Si4O5N2/Si(001) interface with a nearby nitrogen vacancy, at a depth of 0.4 Å in amorphous Si4O5N2 from interface 1, 3-fold coordinated by Si
functional: HSE06
remark: one site in one model
net spin magnetic moment in charge state 0: 1 Bohr magnetons
shortest Si···Si separation across the vacancy, charge state 0: 2.42 Å
max. Hirshfeld spin per atom (Si, q = 0): 0.42 Bohr magnetons

O vacancy with 2 F added, near the interface between amorphous SiO2 and the amorphous InGaZnO4 beneath it (model 2), at a depth of 0.5 Å in amorphous SiO2 from interface 2
functional: HSE06
remark: one site in one model
net spin magnetic moment in charge state 0: 0.00 Bohr magnetons

regular Si-Si bond with added F near the interface of nitrided SiO2 on Si(001), Si side of interface 1, d = 1.2 Å
functional: HSE06
remark: one site in one model
net spin magnetic moment in charge state +1: 0.00 Bohr magnetons
F–Si bond length, the shortest bond of the F atom, in charge state +1: 1.655 Å
IAO charge of the F atom, charge state +1: -0.52 e

an adatom of Au on free-standing monolayer 2H-MoTe2
functional: HSE06
remark: such sites, shapes and spins missed their lab check
M_tot (spin only, q = +1): 0.0 Bohr magnetons
shortest Au–Te bond length, charge state +1: 2.82 Å
height of gold above the surface atomic plane of the 2D layer (charge state +1): 1.93 Å
Bader charge of the Au atom in charge state +1: 0.02 e
M_tot (spin only, q = 0): 1 Bohr magnetons
shortest Au–Te bond length, charge state 0: 2.93 Å

S adatom on freestanding 1L-MoS2 (2H, biaxial strain ε = +4%)
functional: HSE06
remark: such sites, shapes and spins missed their lab check
M_tot (spin only, q = 0): 0.0 Bohr magnetons

one Ne atom on free-standing graphene with a divacancy whose 4 rim atoms are replaced by O, in its physisorption well
functional: r2SCAN+rVV10
total magnetic moment μ_tot (spin contribution): 0.00 Bohr magnetons

an O vacancy with added H near the interface of amorphous HfO2 on amorphous InGa3Zn2O8, 1.0 Å into the amorphous HfO2 from interface 1
functional: HSE06
remark: one site in one model; the passivant doesn't stay bonded at the defect
net spin magnetic moment in charge state +3: 0.00 Bohr magnetons
H–O bond length, the shortest bond of the H atom, in charge state +3: 0.979 Å
IAO charge of the H atom, charge state +3: 0.39 e

an O vacancy with added F near the interface of amorphous HfO2 on amorphous SiO2, 1.2 Å into the amorphous HfO2 from interface 1
functional: HSE06
remark: one site in one model
net spin magnetic moment in charge state +1: 0.00 Bohr magnetons
F–Hf bond length, the shortest bond of the F atom, in charge state +1: 2.134 Å
IAO charge of the F atom, charge state +1: -0.51 e